When Hf(CH3OH)(MeCp)2(NH) adsorbed on Hf/N-terminated HfN(100) is calculated with rev-vdW-DF2 (remark: a pose with a barely broken bond is lower; some starts fell apart, so it may be short-lived), the d(Hf_ads–N_surf), shortest is 2.36 Å, the shortest bond from adsorbate Hf to surface Hf is 3.16 Å, the d(C_ads–Hf_surf), shortest is 2.38 Å, the d(H_ads–Hf_surf), shortest is 2.33 Å, the d(O_ads–Hf_surf), shortest is 2.27 Å and the d(N_ads–Hf_surf), shortest is 2.05 Å.